transition-state theory on PBEsol with r2SCAN+rVV10's prefactor gives a homoepitaxial W adatom at a close-packed step on W(110) (remark: the same calculation in r2SCAN+rVV10 missed its lab check on barriers) a terrace hopping rate per path at 25 °C of 3.1e-05 s⁻¹, a terrace hopping rate per path at 100 °C of 0.071 s⁻¹, a terrace hopping rate per path at 250 °C of 470 s⁻¹ and a terrace hopping rate per path at 400 °C of 62000 s⁻¹.
transition-state theory on r2SCAN+rVV10 gives a single Cu adatom at an A step (with a square microfacet) of Al(111) (remark: this method missed its lab check on barriers; only a scale, as the barrier is under 3 kT) a terrace hopping rate per path at 25 °C of 4.7e+11 s⁻¹, a terrace hopping rate per path at 100 °C of 6.6e+11 s⁻¹, a terrace hopping rate per path at 250 °C of 9.7e+11 s⁻¹ and a terrace hopping rate per path at 400 °C of 1.2e+12 s⁻¹.
transition-state theory on r2SCAN+rVV10 with PBEsol's prefactor gives a single Cu adatom at an A step (with a square microfacet) of Pt(111) (remark: this method missed its lab check on barriers; the slab's magnetism may be an artefact) a terrace hopping rate per path at 25 °C of 1e+09 s⁻¹, a terrace hopping rate per path at 100 °C of 4.9e+09 s⁻¹, a terrace hopping rate per path at 250 °C of 2.9e+10 s⁻¹ and a terrace hopping rate per path at 400 °C of 7.8e+10 s⁻¹.
transition-state theory on RPBE with r2SCAN+rVV10's prefactor gives a single Ru adatom at a B step (with a triangular microfacet) of Ir(111) (remark: the same calculation in r2SCAN+rVV10 missed its lab check on barriers; functionals disagree on its spin) a terrace hopping rate per path at 25 °C of 4.5e+07 s⁻¹, a terrace hopping rate per path at 100 °C of 3.9e+08 s⁻¹, a terrace hopping rate per path at 250 °C of 4.7e+09 s⁻¹ and a terrace hopping rate per path at 400 °C of 1.9e+10 s⁻¹.
transition-state theory on PBEsol gives a single Rh adatom at a B step (with a triangular microfacet), with In in every second site of its edge, of Rh(111) (remark: the same calculation in r2SCAN+rVV10 missed its lab check on barriers; the adatom is metastable, as it's lower once it enters or rearranges the surface; the added element's arrangement is assumed) a terrace hopping rate per path at 25 °C of 8.4e+08 s⁻¹, a terrace hopping rate per path at 100 °C of 4.1e+09 s⁻¹, a terrace hopping rate per path at 250 °C of 2.5e+10 s⁻¹ and a terrace hopping rate per path at 400 °C of 6.6e+10 s⁻¹.
transition-state theory on RPBE with r2SCAN+rVV10's prefactor predicts that an Cu adatom at a close-packed step on Cu(100) with Ni at alternate step-edge sites (remark: the same calculation in r2SCAN+rVV10 missed its lab check on barriers; the added element's arrangement is assumed) has a terrace hopping rate per path at 25 °C of 8900 s⁻¹, a terrace hopping rate per path at 100 °C of 480000 s⁻¹, a terrace hopping rate per path at 250 °C of 4.6e+07 s⁻¹ and a terrace hopping rate per path at 400 °C of 5.7e+08 s⁻¹.
transition-state theory on r2SCAN+rVV10 with PBEsol's prefactor gives a single Al adatom at an A step (with a square microfacet) of Ru(0001) (remark: this method missed its lab check on barriers; the slab's magnetism may be an artefact) a terrace hopping rate per path at 25 °C of 1.1e+09 s⁻¹, a terrace hopping rate per path at 100 °C of 5.8e+09 s⁻¹, a terrace hopping rate per path at 250 °C of 3.7e+10 s⁻¹ and a terrace hopping rate per path at 400 °C of 1e+11 s⁻¹.
transition-state theory on PBEsol with r2SCAN+rVV10's prefactor predicts that an Mo adatom at a close-packed step on Mo(110) with W at alternate step-edge sites (remark: the same calculation in r2SCAN+rVV10 missed its lab check on barriers; the added element's arrangement is assumed) has a terrace hopping rate per path at 25 °C of 5.4 s⁻¹, a terrace hopping rate per path at 100 °C of 1100 s⁻¹, a terrace hopping rate per path at 250 °C of 510000 s⁻¹ and a terrace hopping rate per path at 400 °C of 1.5e+07 s⁻¹.
transition-state theory on RPBE gives a single Cu adatom at a B step (with a triangular microfacet) of fcc Co(111) (remark: the same calculation in r2SCAN+rVV10 missed its lab check on barriers; only a scale, as the barrier is under 3 kT) a terrace hopping rate per path at 25 °C of 2e+11 s⁻¹, a terrace hopping rate per path at 100 °C of 3e+11 s⁻¹, a terrace hopping rate per path at 250 °C of 4.9e+11 s⁻¹ and a terrace hopping rate per path at 400 °C of 6.4e+11 s⁻¹.
transition-state theory on PBEsol with r2SCAN+rVV10's prefactor predicts that a single molybdenum adatom at the B-type step edge, with its triangular microfacet, on gold (111) (remark: the same calculation in r2SCAN+rVV10 missed its lab check on barriers; the adatom is metastable, as it's lower once it enters or rearranges the surface) has a terrace hopping rate per path at 25 °C of 1.7e+10 s⁻¹ and a terrace hopping rate per path at 100 °C of 4.1e+10 s⁻¹.
transition-state theory on RPBE predicts that a single Ti adatom at an A step (with a square microfacet) of Ni(111) (remark: the same calculation in r2SCAN+rVV10 missed its lab check on barriers) has a terrace hopping rate per path at 25 °C of 4.9e+10 s⁻¹ and a terrace hopping rate per path at 100 °C of 1.1e+11 s⁻¹.